First-principles data

ordered ZnSe<sub>0.25</sub>S<sub>0.75</sub> (P-43m), lithium in an interstitial position, atomically ordered alloy, growth limit most favourable to defect formation, lithium chemical potential of -1.29 eV measured from the element by r2SCAN with HSE06 band edges + a hydrogenic model with r2SCAN's band mass (remark: a lower state may be missing; not checked against measurements) → formation energy with Fermi level at valence band top (charge 0) 1.92 eV
amorphous InGaZnO4 with 6.9 OH per nm², band of the bend of OH bonded to Ga and W (the 3rd highest in wavenumber of 3 such; one mode per cell) at the reacting site after the step O-WF5* + H2O → O-WF4(OH)* + HF (earlier: WF6 binds at O-H and loses F as HF), 1.2 nm² cell by DFT-PBEsol (remark: not checked against measurements; one small patch, and a learned potential made the glass; the product may have lower forms) → infrared intensity (per cell, field normal to the surface) 8.5 km/mol
glassy Ga<sub>2</sub>O<sub>3</sub>, O atom (bonded to 4 Ga; 3.48 Å from the defect) at interstitial H (charge -1; as H on metal; nearest metals Ga at 1.6 Å, Ga at 2.8 Å, Ga at 2.9 Å, Ga at 3.0 Å and Ga at 3.2 Å) by DFT-r2SCAN (remark: not checked against measurements; a learned potential made the glass; usually not the lowest form at this charge; without the cell's charged background, about 0.2 eV higher per unit of positive charge; with the core hole its sign may differ) → initial-state O 1s binding-energy shift (relative to its element's mean in the defect-free film) 0.25 eV, initial-state O 1s binding-energy shift (relative to the same atom without the defect) -0.29 eV
silicon (001) (clean, 2x1 reconstruction), band of the symmetric B-H stretch of BH2 bonded to Si and Sn (one mode per cell) at the reacting site after the step BH3(g) → BH2* + H* (at the two atoms of one dimer (bare Si and bare Sn)), lateral cell size 2.4 nm² by rev-vdW-DF2 (remark: the product may have lower forms) → mean length of the stretching bonds 1.208 Å
the gas-phase abstraction Sc(acac)3 + OH → Sc(CH3C(O)CHC(CH2)O)(acac)2 + H2O, acac: acetylacetonate by transition-state theory with Eckart tunneling on ωB97M-V//ωB97X-D3(BJ) (remark: not checked against measurements; overstated, as the saddle lies below the reactants) → log10 of the reaction probability per collision (100 °C, high-pressure limit) -2.8, log10 of the reaction probability per collision (200 °C, high-pressure limit) -3.1, log10 of the reaction probability per collision (300 °C, high-pressure limit) -3.2, log10 of the reaction probability per collision (400 °C, high-pressure limit) -3.3
alpha-alumina, magnesium–zinc defect pair (Mg<sub>Al</sub>–Zn<sub>Al</sub>), charge +1, spin 3/2, about C1 symmetry, nucleus: Zn with 5 O at 1.90 to 2.07 Å, part of the defect, 5.62 Å from the atom with the most spin by DD-PBE0 on HSE06 geometries → quadrupole coupling eQVzz/h of ⁶⁷Zn -18.8 MHz, net spin on the atom (in its Voronoi cell) 0.137 electrons
the aqueous oxidation of the Si-Si bond of Si(SiH3)(OH)2-SiH3 (a cluster model of silicon) by HO2⁻, 1 further explicit water, etchant at 1 mol/L, multistep oxidation by r2SCAN-D4/SMD//B3LYP-D4 (remark: this method missed its lab check; no saddle was found, so a constrained structure stands in for it; with so few waters the separated reactants lie too high, so the etchant seems too reactive) → Gibbs energy of the first transition state relative to the separated reactants (Si-O forms, 25 °C) 8.0 kJ/mol
silicon nitride wet-etch step in which water, aided by NH<sub>3</sub>, cleaves the Si-N bond of the model cluster Si(NHSiH<sub>3</sub>)(OH)<sub>2</sub>-NHSiH<sub>3</sub> in aqueous solution, extra explicit waters: 3, etchant: 1 M, mechanism: associative by PBE0-D3(BJ)/SMD//B3LYP-D4 (remark: this method missed its lab check; ωB97M-V's Si-N barriers are far below those from measured etch rates) → Gibbs energy barrier at 25 °C (largest rise from the reactants or any minimum reached first) 60.4 kJ/mol, log10 of the Eyring rate per bond in s⁻¹ (25 °C, 1 mol/L of etchant) 2.2